Relaxed structures from a DFT study of Ti on Se's site in free-standing monolayer InSe

They can include metastable forms and reference structures, such as a clean host or a free molecule. Learned potentials proposed many of the starting structures, and made any amorphous part.

A slab (In72Se71Ti, charge +2, net moment 4 μB), relaxed in HSE06:
144
Lattice="24.2335 0 0 -12.1167 20.9868 0 0 0 21" pbc="T T F"
Se 0.002 2.33 7.637
Se 4.106 2.314 7.699
Se 2.036 5.958 7.699
Se 9.993 19.741 7.699
Se -10.049 19.77 7.699
Se 6.088 5.853 7.845
Se -0.01 9.375 7.843
Se 12.11 16.284 7.846
Se -6.025 19.801 7.818
Se 6.012 19.804 7.843
Se 8.105 2.337 7.883
Se 12.13 2.34 7.92
Se 16.169 2.334 7.917
Se 10.122 5.831 7.904
Se 14.155 5.824 7.934
Se 18.184 5.824 7.918
Se -4.035 9.313 7.917
Se 8.091 9.331 7.886
Se 12.134 9.317 7.916
Se 16.169 9.313 7.934
Se 4.046 9.372 7.851
Se -6.059 12.808 7.92
Se -2.032 12.831 7.896
Se 2.007 12.847 7.874
Se 6.051 12.829 7.869
Se 10.1 12.81 7.886
Se 14.146 12.802 7.904
Se -8.07 16.295 7.883
Se -4.039 16.316 7.884
Se -0.015 16.331 7.889
Se 4.013 16.321 7.874
Se 8.042 16.293 7.851
Se -2.014 19.823 7.884
Se 2.007 19.828 7.896
Se 20.213 2.32 7.983
Se -2 5.818 7.983
In 2.056 3.56 8.725
In 12.08 20.923 8.725
In 6.061 3.51 9.034
In 14.126 17.479 9.034
In -8.06 20.976 8.974
In -1.925 3.442 9.063
In 4.062 7.038 9.057
In 8.109 7.009 9.139
In 0.06 7.071 9.095
In 2.017 10.523 9.115
In 6.072 10.509 9.129
In -0.011 14.002 9.145
In 4.033 13.994 9.132
In 8.071 13.971 9.129
In 12.12 13.956 9.139
In 10.071 17.447 9.057
In -6.049 17.483 9.118
In -2.026 17.492 9.146
In 2.004 17.491 9.145
In 6.031 17.475 9.116
In 8.042 20.896 9.095
In -4.03 20.98 9.118
In 12.113 0.001 9.16
In 10.119 3.51 9.165
In 14.147 3.495 9.187
In 18.152 3.513 9.188
In 12.135 6.994 9.179
In 16.164 6.99 9.193
In 20.17 7.007 9.188
In -6.052 10.484 9.187
In -2.021 10.509 9.153
In 10.111 10.485 9.155
In 14.146 10.477 9.179
In -4.043 13.993 9.16
In 16.155 13.965 9.166
In 4.024 20.978 9.153
In 2.009 3.761 11.511
In 11.883 20.863 11.511
In 6.078 3.58 11.848
In 14.074 17.43 11.848
In -8.073 20.983 11.77
In 8.055 0.007 11.917
In 8.106 7.012 11.942
In 0.029 7.058 11.889
In 4.074 7.053 11.862
In 2.012 10.516 11.919
In 6.069 10.509 11.929
In -0.015 14.004 11.946
In 4.031 13.995 11.933
In 8.069 13.973 11.929
In 12.116 13.957 11.943
In 10.064 17.429 11.862
In -6.076 17.504 11.917
In -2.042 17.501 11.948
In 2.001 17.494 11.946
In 6.034 17.482 11.919
In 8.038 20.929 11.89
In 12.1 0.003 11.96
In -1.548 3.225 12.015
In 10.094 3.51 11.968
In 14.158 3.491 11.991
In 18.225 3.504 11.983
In 20.214 6.947 11.983
In 12.133 6.991 11.982
In 16.177 6.983 11.998
In -6.043 10.476 11.991
In -2.023 10.504 11.954
In 10.109 10.486 11.958
In 14.148 10.48 11.982
In -4.051 14.003 11.96
In 16.143 13.987 11.969
In 4.027 20.983 11.954
Se 3.776 2.339 13.04
Se 20.39 2.304 13.04
Se -1.899 5.673 13.04
Se -10.236 20.043 13.041
Se 2.044 5.822 13.098
Se 10.116 19.802 13.098
Se -6.139 19.867 13.146
Se 7.987 2.349 13.167
Se 12.104 2.332 13.222
Se 16.207 2.318 13.226
Se 6.032 5.839 13.165
Se 10.09 5.833 13.226
Se 14.151 5.821 13.244
Se -4.002 9.288 13.226
Se 0.009 9.331 13.197
Se 4.034 9.333 13.165
Se 8.07 9.329 13.202
Se 12.119 9.325 13.23
Se 16.17 9.318 13.244
Se -6.066 12.835 13.222
Se -2.03 12.833 13.209
Se 2.012 12.83 13.19
Se 6.051 12.828 13.194
Se 10.091 12.829 13.202
Se 14.129 12.829 13.226
Se -0.024 16.336 13.203
Se 4.03 16.326 13.19
Se 8.07 16.323 13.166
Se 12.095 16.34 13.165
Se -8.138 16.392 13.168
Se -4.08 16.351 13.2
Se -2.065 19.841 13.2
Se 2.007 19.825 13.209
Se 6.059 19.81 13.198
Se 18.213 5.807 13.261
Ti 1.205 1.635 13.363

A slab (In72Se71Ti, charge +1, net moment 3 μB), relaxed in HSE06:
144
Lattice="24.2335 0 0 -12.1167 20.9868 0 0 0 21" pbc="T T F"
Se -0.041 2.355 7.553
Se 4.071 2.327 7.715
Se 2.022 5.945 7.685
Se -10.078 19.796 7.715
Se 9.999 19.761 7.685
Se 6.08 5.847 7.835
Se -0.014 9.366 7.821
Se 4.044 9.366 7.827
Se 6.051 12.829 7.848
Se 8.047 16.299 7.827
Se 12.112 16.296 7.835
Se -6.04 19.81 7.807
Se 6.018 19.813 7.821
Se 8.086 2.343 7.879
Se 12.126 2.344 7.901
Se 16.176 2.339 7.894
Se 20.238 2.341 7.867
Se -2.006 5.787 7.867
Se 10.118 5.832 7.89
Se 14.158 5.826 7.911
Se 18.193 5.819 7.888
Se -4.035 9.306 7.894
Se 8.09 9.329 7.87
Se 12.134 9.317 7.899
Se 16.17 9.311 7.911
Se -6.064 12.812 7.901
Se -2.036 12.837 7.868
Se 2.005 12.846 7.851
Se 10.102 12.813 7.87
Se 14.145 12.806 7.89
Se -8.084 16.31 7.879
Se -4.049 16.323 7.869
Se -0.019 16.334 7.868
Se 4.014 16.325 7.851
Se -2.024 19.829 7.869
Se 2.001 19.83 7.868
In 24.171 0.018 8.737
In 1.973 3.543 8.736
In 4.038 0.001 8.976
In 6.03 3.507 9.037
In 0.001 7.027 9.044
In 4.035 7.024 9.033
In 10.071 17.478 9.033
In 14.114 17.509 9.038
In 8.051 20.97 9.044
In 12.111 0.004 9.136
In -1.934 3.448 9.15
In 10.11 3.508 9.148
In 18.217 3.487 9.135
In -4.009 6.965 9.135
In 8.097 7.004 9.122
In -2.022 10.505 9.119
In 2.009 10.511 9.087
In 6.064 10.506 9.105
In 10.11 10.486 9.135
In -4.045 13.994 9.136
In -0.014 14.001 9.118
In 4.03 13.996 9.105
In 8.07 13.981 9.105
In 12.119 13.97 9.122
In 16.153 13.975 9.149
In -6.059 17.496 9.105
In -2.031 17.496 9.125
In 2.004 17.496 9.118
In 6.038 17.49 9.087
In -4.045 20.984 9.105
In 4.027 20.983 9.118
In 14.159 3.494 9.16
In 12.139 6.99 9.158
In 16.186 6.978 9.164
In -6.044 10.476 9.16
In 14.152 10.477 9.158
In 23.962 0.052 11.527
In 1.84 3.707 11.527
In 4.031 0.005 11.77
In 6.035 3.569 11.849
In -0.002 7.029 11.848
In 4.049 7.036 11.834
In 10.068 17.46 11.834
In 14.063 17.474 11.85
In 8.048 20.971 11.848
In 8.047 0.009 11.904
In 12.104 0.005 11.935
In 16.152 -0.001 11.918
In 18.309 3.474 11.935
In -3.951 6.892 11.935
In 8.096 7.005 11.923
In -2.021 10.497 11.918
In 2.009 10.507 11.887
In 6.062 10.505 11.904
In 10.11 10.486 11.936
In -4.05 14 11.935
In -0.016 14 11.919
In 4.03 13.996 11.905
In 8.07 13.982 11.904
In 12.118 13.971 11.924
In -6.082 17.511 11.904
In -2.043 17.502 11.926
In 2.004 17.498 11.919
In 6.041 17.491 11.887
In -1.475 3.183 11.963
In 10.09 3.506 11.95
In 14.179 3.488 11.961
In 12.143 6.985 11.96
In 16.208 6.965 11.967
In -6.029 10.461 11.961
In 14.158 10.476 11.96
In 16.145 13.994 11.95
Se 3.765 2.35 13.015
Se -10.25 20.05 13.015
Se 20.427 2.297 13.074
Se 7.984 2.352 13.149
Se -1.873 5.645 13.074
Se 2.031 5.824 13.061
Se 6.023 5.844 13.145
Se 4.032 9.328 13.135
Se 8.074 16.329 13.135
Se 12.086 16.347 13.145
Se -8.142 16.394 13.149
Se 10.108 19.814 13.062
Se -6.138 19.867 13.138
Se 12.114 2.335 13.193
Se 16.239 2.324 13.174
Se 10.093 5.834 13.202
Se 14.166 5.819 13.214
Se 18.245 5.789 13.21
Se -3.99 9.259 13.174
Se 0.007 9.321 13.153
Se 8.07 9.33 13.176
Se 12.123 9.324 13.205
Se 16.179 9.307 13.214
Se -6.063 12.826 13.193
Se -2.03 12.829 13.181
Se 2.011 12.827 13.159
Se 6.051 12.83 13.165
Se 10.091 12.831 13.176
Se 14.131 12.827 13.202
Se -4.079 16.349 13.176
Se -0.021 16.335 13.173
Se 4.033 16.329 13.158
Se -2.062 19.843 13.176
Se 2.011 19.828 13.181
Se 6.067 19.818 13.153
Ti 1.2 1.639 13.447

A slab (In72Se71Ti, charge +1, net moment 3 μB), relaxed in HSE06:
144
Lattice="24.2335 0 0 -12.1167 20.9868 0 0 0 21" pbc="T T F"
Se -0.036 2.353 7.556
Se 4.075 2.326 7.709
Se 2.023 5.943 7.682
Se -10.075 19.793 7.709
Se 10.001 19.761 7.682
Se 6.081 5.847 7.835
Se -0.01 9.363 7.823
Se 4.047 9.365 7.828
Se 6.054 12.828 7.849
Se 8.049 16.297 7.828
Se 12.114 16.295 7.835
Se -6.036 19.808 7.807
Se 6.022 19.812 7.822
Se 8.09 2.342 7.878
Se 12.128 2.342 7.901
Se 16.178 2.338 7.894
Se 20.239 2.338 7.869
Se -2.003 5.788 7.869
Se 10.121 5.831 7.89
Se 14.16 5.825 7.912
Se 18.196 5.818 7.889
Se -4.033 9.305 7.895
Se 8.093 9.328 7.87
Se 12.137 9.316 7.9
Se 16.172 9.309 7.912
Se -6.061 12.81 7.902
Se -2.033 12.834 7.869
Se 2.007 12.845 7.852
Se 10.105 12.812 7.87
Se 14.147 12.804 7.89
Se -8.081 16.308 7.879
Se -4.045 16.32 7.869
Se -0.016 16.332 7.868
Se 4.016 16.324 7.851
Se -2.02 19.827 7.869
Se 2.004 19.828 7.869
In 24.175 0.012 8.734
In 1.98 3.542 8.733
In 4.039 0 8.97
In 6.032 3.506 9.035
In 0.005 7.024 9.047
In 4.035 7.022 9.033
In 10.073 17.479 9.033
In 14.116 17.508 9.036
In 8.055 20.968 9.047
In 12.114 0.002 9.137
In -1.934 3.448 9.148
In 10.113 3.506 9.148
In 18.218 3.486 9.137
In -4.007 6.965 9.138
In 8.1 7.003 9.122
In -2.019 10.502 9.12
In 2.011 10.51 9.088
In 6.067 10.504 9.106
In 10.112 10.485 9.135
In -4.042 13.992 9.137
In -0.011 13.999 9.119
In 4.032 13.995 9.106
In 8.073 13.979 9.106
In 12.122 13.969 9.122
In 16.156 13.973 9.149
In -6.056 17.493 9.104
In -2.029 17.494 9.125
In 2.007 17.495 9.119
In 6.04 17.488 9.088
In -4.041 20.983 9.104
In 4.031 20.982 9.119
In 14.161 3.492 9.16
In 12.142 6.989 9.159
In 16.189 6.976 9.166
In -6.041 10.475 9.161
In 14.155 10.475 9.159
In 23.964 0.047 11.524
In 1.846 3.708 11.523
In 4.034 0.003 11.765
In 6.035 3.566 11.848
In 4.049 7.034 11.834
In 10.069 17.462 11.834
In 14.066 17.476 11.848
In 8.052 0.008 11.903
In 12.107 0.004 11.936
In 16.155 -0.002 11.919
In 10.092 3.505 11.95
In 18.311 3.473 11.937
In -3.949 6.89 11.937
In 0 7.024 11.85
In 8.098 7.003 11.923
In -2.018 10.494 11.919
In 2.011 10.506 11.888
In 6.065 10.503 11.905
In 10.112 10.485 11.936
In -4.047 13.998 11.936
In -0.013 13.999 11.92
In 4.032 13.995 11.906
In 8.072 13.981 11.905
In 12.12 13.97 11.924
In -6.078 17.508 11.903
In -2.04 17.501 11.926
In 2.006 17.497 11.919
In 6.043 17.49 11.888
In 8.052 20.972 11.85
In -1.475 3.183 11.956
In 14.182 3.487 11.962
In 12.145 6.984 11.96
In 16.211 6.964 11.968
In -6.026 10.459 11.962
In 14.16 10.475 11.961
In 16.147 13.993 11.951
Se 3.765 2.345 13.017
Se -10.246 20.053 13.017
Se 20.429 2.298 13.075
Se 7.986 2.35 13.148
Se -1.873 5.643 13.075
Se 2.033 5.819 13.065
Se 6.024 5.842 13.143
Se 4.034 9.326 13.136
Se 8.076 16.328 13.135
Se 12.089 16.347 13.143
Se -8.14 16.394 13.148
Se 10.113 19.815 13.065
Se -6.135 19.865 13.133
Se 12.116 2.334 13.193
Se 16.241 2.323 13.175
Se 10.094 5.832 13.202
Se 14.168 5.818 13.214
Se 18.247 5.788 13.211
Se -3.988 9.258 13.176
Se 0.01 9.318 13.153
Se 8.072 9.328 13.176
Se 12.125 9.323 13.205
Se 16.181 9.306 13.215
Se -6.06 12.825 13.194
Se -2.027 12.826 13.181
Se 2.014 12.826 13.16
Se 6.054 12.828 13.165
Se 10.094 12.83 13.176
Se 14.133 12.827 13.202
Se -4.076 16.347 13.177
Se -0.019 16.334 13.174
Se 4.036 16.327 13.16
Se -2.059 19.842 13.177
Se 2.015 19.827 13.181
Se 6.072 19.817 13.153
Ti 1.196 1.642 13.444

A slab (In72Se71Ti, charge +2, net moment 4 μB), relaxed in HSE06:
144
Lattice="24.2335 0 0 -12.1167 20.9868 0 0 0 21" pbc="T T F"
Se 0.001 2.331 7.637
Se 4.109 2.319 7.706
Se 2.04 5.965 7.709
Se 9.99 19.735 7.709
Se -10.051 19.766 7.706
Se -6.021 19.799 7.825
Se 8.102 2.341 7.9
Se 12.126 2.342 7.934
Se 16.163 2.336 7.929
Se 10.119 5.834 7.918
Se 14.15 5.826 7.943
Se 18.18 5.827 7.932
Se 6.087 5.855 7.861
Se -4.038 9.319 7.929
Se 8.088 9.334 7.902
Se 12.131 9.32 7.93
Se 16.166 9.317 7.944
Se -0.011 9.381 7.855
Se 4.045 9.376 7.865
Se -6.062 12.812 7.936
Se -2.035 12.835 7.911
Se 6.049 12.831 7.886
Se 10.097 12.813 7.903
Se 14.144 12.805 7.919
Se 2.004 12.85 7.891
Se -8.074 16.298 7.901
Se -4.041 16.317 7.902
Se -0.017 16.333 7.907
Se 4.01 16.323 7.892
Se 8.039 16.294 7.866
Se 12.109 16.285 7.862
Se -2.015 19.825 7.901
Se 2.003 19.829 7.911
Se 6.006 19.804 7.855
Se 20.212 2.32 7.988
Se -2.001 5.821 7.988
In 2.054 3.564 8.725
In 12.077 20.923 8.725
In -8.059 20.976 8.971
In -1.925 3.443 9.067
In 6.058 3.514 9.052
In 4.064 7.043 9.073
In 0.059 7.074 9.099
In 2.016 10.525 9.131
In 6.069 10.512 9.145
In 4.03 13.996 9.15
In 8.067 13.973 9.146
In 10.068 17.444 9.074
In -6.051 17.485 9.133
In 6.029 17.476 9.132
In 14.123 17.481 9.054
In 8.04 20.897 9.1
In -4.033 20.982 9.132
In 12.111 0.004 9.177
In 10.116 3.513 9.181
In 14.143 3.499 9.2
In 18.151 3.512 9.194
In 8.107 7.013 9.154
In 12.132 6.996 9.192
In 16.157 6.995 9.202
In 20.171 7.01 9.194
In -6.056 10.487 9.201
In -2.023 10.513 9.167
In 10.108 10.487 9.17
In 14.144 10.48 9.193
In -4.045 13.994 9.178
In -0.013 14.004 9.163
In 12.117 13.957 9.155
In 16.152 13.967 9.183
In -2.028 17.494 9.165
In 2.001 17.494 9.163
In 4.02 20.98 9.166
In 2.013 3.757 11.511
In 11.89 20.863 11.511
In -8.072 20.983 11.766
In 8.051 0.009 11.931
In 6.073 3.583 11.866
In 0.031 7.059 11.893
In 4.076 7.058 11.878
In 2.01 10.519 11.934
In 6.066 10.512 11.946
In 8.066 13.976 11.946
In 10.061 17.426 11.88
In 14.07 17.434 11.869
In -6.079 17.508 11.932
In 6.032 17.485 11.935
In 8.039 20.928 11.894
In 12.098 0.005 11.977
In 16.141 -0.002 11.968
In -1.531 3.215 12.025
In 10.091 3.512 11.984
In 14.154 3.494 12.005
In 18.22 3.505 11.989
In 8.105 7.015 11.957
In 12.132 6.993 11.994
In 16.17 6.988 12.007
In 20.211 6.953 11.989
In -6.046 10.48 12.005
In -2.025 10.507 11.968
In 10.106 10.488 11.972
In 14.146 10.482 11.995
In -4.053 14.005 11.978
In -0.018 14.006 11.964
In 4.027 13.998 11.95
In 12.114 13.958 11.958
In 16.14 13.99 11.986
In -2.044 17.504 11.966
In 1.997 17.497 11.964
Se 3.78 2.338 13.042
Se 20.392 2.307 13.036
Se -1.899 5.67 13.035
Se -10.232 20.042 13.043
Se 2.043 5.819 13.099
Se 10.119 19.806 13.099
Se 7.984 2.35 13.183
Se 12.102 2.335 13.238
Se 16.205 2.321 13.238
Se 6.032 5.843 13.181
Se 10.089 5.835 13.24
Se -4.005 9.29 13.238
Se 0.006 9.329 13.209
Se 4.031 9.336 13.184
Se 8.068 9.332 13.217
Se 12.117 9.327 13.244
Se -6.068 12.837 13.239
Se -2.033 12.834 13.226
Se 2.008 12.832 13.207
Se 6.048 12.831 13.211
Se 10.088 12.831 13.218
Se 14.127 12.829 13.242
Se -0.027 16.339 13.221
Se 4.027 16.33 13.207
Se 8.066 16.326 13.185
Se 12.092 16.34 13.182
Se -8.14 16.395 13.184
Se -4.084 16.354 13.216
Se -2.069 19.845 13.215
Se 2.005 19.828 13.226
Se 6.06 19.816 13.209
Se -6.145 19.871 13.158
Se 14.149 5.823 13.258
Se 18.21 5.809 13.264
Se 16.168 9.32 13.259
Ti 1.212 1.632 13.363

A slab (In72Se71Ti, net moment 2 μB), relaxed in HSE06:
144
Lattice="24.2335 0 0 -12.1167 20.9868 0 0 0 21" pbc="T T F"
Se 0.033 2.312 7.641
Se 4.061 2.337 7.699
Se 2.024 5.943 7.655
Se -10.089 19.798 7.699
Se 10.001 19.76 7.654
Se 8.091 2.345 7.849
Se 6.083 5.842 7.802
Se 8.099 9.325 7.82
Se -0.012 9.354 7.811
Se 4.046 9.376 7.78
Se -2.036 12.832 7.841
Se 2.001 12.847 7.818
Se 6.049 12.83 7.794
Se 10.11 12.808 7.82
Se -8.082 16.305 7.849
Se -4.051 16.323 7.84
Se -0.023 16.336 7.838
Se 4.011 16.328 7.818
Se 8.04 16.292 7.78
Se 12.118 16.295 7.802
Se -6.05 19.816 7.79
Se -2.026 19.831 7.84
Se 2.005 19.832 7.841
Se 6.03 19.818 7.811
Se 12.138 2.343 7.875
Se 16.201 2.339 7.884
Se 20.285 2.336 7.908
Se -1.977 5.749 7.908
Se 10.131 5.827 7.852
Se 14.178 5.818 7.887
Se 18.222 5.803 7.891
Se -4.022 9.285 7.884
Se 12.149 9.309 7.86
Se 16.186 9.297 7.887
Se -6.057 12.801 7.875
Se 14.155 12.798 7.852
In 2.017 3.577 8.863
In 12.046 20.948 8.861
In 4.014 0.014 8.96
In 6.019 3.497 9.011
In 4.026 7.025 8.989
In -10.116 17.523 9.011
In 10.065 17.485 8.988
In 8.064 0.001 9.078
In 12.112 0.002 9.107
In 10.113 3.504 9.116
In 14.176 3.486 9.137
In 18.25 3.47 9.149
In -3.977 6.944 9.15
In 0.032 7.011 9.058
In 8.099 6.998 9.077
In 12.151 6.982 9.122
In 16.21 6.964 9.145
In -6.028 10.465 9.137
In -2.014 10.499 9.101
In 2.014 10.507 9.056
In 6.068 10.505 9.051
In 10.117 10.482 9.085
In 14.165 10.471 9.122
In -4.043 13.995 9.107
In -0.015 14.001 9.087
In 4.033 13.995 9.064
In 8.072 13.977 9.051
In 12.125 13.972 9.077
In 16.158 13.975 9.116
In -6.066 17.5 9.078
In -2.037 17.499 9.095
In 2.004 17.498 9.087
In 6.043 17.487 9.055
In 4.037 20.98 9.1
In 8.081 20.951 9.057
In -1.856 3.403 9.215
In 23.836 0.112 11.642
In 1.723 3.787 11.644
In 4.012 0.016 11.759
In 5.983 3.564 11.821
In 4.06 7.074 11.787
In 6.074 10.516 11.848
In 8.066 13.966 11.847
In 10.04 17.431 11.786
In 14.04 17.521 11.82
In 8.035 0.018 11.876
In 12.096 0.005 11.905
In 10.078 3.504 11.916
In 14.185 3.481 11.938
In 18.338 3.452 11.948
In -3.918 6.877 11.948
In 0.014 7.034 11.868
In 8.099 7 11.876
In 12.151 6.978 11.922
In 16.228 6.954 11.947
In -6.019 10.459 11.938
In -2.02 10.505 11.899
In 2.017 10.514 11.857
In 10.118 10.481 11.885
In 14.168 10.472 11.922
In -4.054 14.007 11.905
In -0.021 14.005 11.886
In 4.031 13.996 11.863
In 12.123 13.971 11.876
In 16.141 14.005 11.916
In -6.096 17.518 11.876
In -2.054 17.509 11.896
In 1.997 17.5 11.886
In 6.04 17.481 11.856
In 4.029 20.982 11.898
In 8.052 20.956 11.867
In -1.327 3.098 12.018
Se 3.787 2.346 13.026
Se -10.235 20.031 13.026
Se 20.434 2.283 13.082
Se 7.973 2.363 13.11
Se -1.857 5.646 13.082
Se 6.031 5.858 13.095
Se 2.094 5.954 13.097
Se 8.078 9.332 13.122
Se 0.011 9.357 13.136
Se 4.059 9.369 13.097
Se 2.011 12.84 13.121
Se 6.053 12.828 13.119
Se 10.093 12.823 13.122
Se -0.03 16.341 13.14
Se 4.022 16.323 13.121
Se 8.052 16.285 13.096
Se 12.078 16.333 13.095
Se -8.158 16.398 13.109
Se -4.087 16.353 13.146
Se 10.028 19.694 13.096
Se -2.069 19.847 13.146
Se 6.039 19.797 13.135
Se -6.135 19.866 13.11
Se 12.108 2.336 13.16
Se 16.232 2.316 13.16
Se 10.099 5.836 13.161
Se 14.171 5.817 13.184
Se 18.252 5.785 13.203
Se -3.987 9.269 13.161
Se 12.129 9.32 13.161
Se 16.184 9.304 13.184
Se -6.066 12.831 13.16
Se -2.034 12.843 13.154
Se 14.131 12.821 13.161
Se 1.997 19.824 13.154
Ti 1.234 1.618 13.359

A slab (In72Se71Ti, net moment 2 μB), relaxed in HSE06:
144
Lattice="24.2335 0 0 -12.1167 20.9868 0 0 0 21" pbc="T T F"
Se -9.895 19.703 7.475
Se 9.894 19.703 7.474
Se -0.001 2.378 7.577
Se 12.117 16.308 7.838
Se 8.066 2.347 7.925
Se 12.117 2.342 7.942
Se 16.167 2.347 7.925
Se 3.997 2.363 7.907
Se 20.237 2.363 7.907
Se 6.047 5.829 7.931
Se 10.093 5.832 7.945
Se 14.14 5.832 7.945
Se 18.186 5.829 7.931
Se -4.024 9.299 7.946
Se 0 9.313 7.925
Se 4.024 9.299 7.946
Se 8.069 9.318 7.941
Se 12.117 9.319 7.936
Se 16.165 9.318 7.941
Se -6.045 12.8 7.921
Se -2.015 12.809 7.927
Se 2.015 12.809 7.927
Se 6.045 12.8 7.921
Se 10.09 12.808 7.899
Se 14.143 12.808 7.899
Se -8.046 16.284 7.871
Se -4.017 16.308 7.889
Se 0 16.317 7.917
Se 4.017 16.308 7.889
Se 8.046 16.284 7.871
Se -6.022 19.819 7.861
Se -2.011 19.825 7.912
Se 2.011 19.825 7.912
Se 6.022 19.819 7.861
Se -1.998 5.777 7.974
Se 1.997 5.778 7.973
In 12.116 20.828 8.311
In -10.079 17.541 8.997
In 10.08 17.541 8.997
In -8.108 20.966 9.021
In 8.108 20.966 9.02
In 12.117 13.983 9.124
In -6.038 17.488 9.115
In 6.038 17.488 9.114
In 8.083 0.007 9.155
In 12.117 0.002 9.178
In 16.151 0.007 9.155
In -1.89 3.398 9.196
In 1.89 3.399 9.193
In 6.025 3.494 9.173
In 10.087 3.498 9.192
In 14.146 3.498 9.192
In 18.208 3.494 9.172
In -4.013 6.96 9.201
In 0 6.99 9.212
In 4.013 6.96 9.201
In 8.062 6.985 9.195
In 12.117 6.99 9.196
In 16.172 6.985 9.195
In -6.039 10.474 9.191
In -2.007 10.477 9.19
In 2.007 10.477 9.19
In 6.039 10.474 9.191
In 10.093 10.486 9.179
In 14.141 10.486 9.179
In -8.068 13.971 9.154
In -4.031 13.986 9.166
In 0 13.985 9.176
In 4.031 13.986 9.166
In 8.068 13.971 9.154
In -2.018 17.49 9.161
In 2.018 17.49 9.161
In 0.005 0.183 11.015
In 3.99 0.042 11.843
In 20.245 0.043 11.842
In -10.159 17.593 11.819
In 10.16 17.595 11.819
In 12.117 13.999 11.922
In -6.068 17.516 11.909
In 6.068 17.517 11.908
In 8.058 0.018 11.952
In 12.117 0.005 11.977
In 16.176 0.018 11.952
In 5.981 3.51 11.972
In 10.075 3.498 11.993
In 14.159 3.498 11.993
In 18.253 3.51 11.972
In -3.991 6.941 11.996
In 3.99 6.941 11.996
In 0 6.984 12.007
In 8.058 6.99 11.995
In 12.117 6.994 11.996
In 16.175 6.99 11.995
In -6.043 10.49 11.991
In -2.01 10.486 11.991
In 2.01 10.487 11.991
In 6.043 10.49 11.991
In 10.093 10.501 11.979
In 14.14 10.501 11.979
In -8.093 14.023 11.951
In -4.043 14.005 11.965
In 0 13.996 11.975
In 4.043 14.005 11.965
In 8.093 14.023 11.951
In -2.028 17.501 11.962
In 2.029 17.501 11.962
In -1.563 3.259 12.058
In 1.564 3.259 12.053
Se -10.271 20.013 13.033
Se 10.274 20.015 13.031
Se 3.89 2.325 13.127
Se 20.343 2.325 13.127
Se -8.154 16.419 13.116
Se 8.155 16.42 13.116
Se 12.117 16.388 13.103
Se -6.131 19.854 13.141
Se 6.133 19.855 13.14
Se 8.024 2.337 13.219
Se 12.117 2.336 13.231
Se 16.21 2.337 13.218
Se -1.978 5.716 13.189
Se 1.978 5.715 13.189
Se 10.089 5.831 13.245
Se 14.144 5.831 13.245
Se -4.026 9.304 13.234
Se 4.025 9.304 13.234
Se 8.076 9.334 13.237
Se 12.117 9.34 13.234
Se 16.158 9.334 13.237
Se -2.028 12.838 13.226
Se 2.028 12.838 13.226
Se -6.076 12.854 13.214
Se 6.076 12.854 13.214
Se 10.109 12.857 13.208
Se 14.125 12.857 13.208
Se 0 16.341 13.214
Se -4.07 16.35 13.202
Se 4.071 16.351 13.202
Se -2.04 19.834 13.215
Se 2.041 19.834 13.215
Se 6.038 5.82 13.252
Se 18.195 5.82 13.252
Se 0 9.328 13.26
Ti 0.003 0.954 13.526
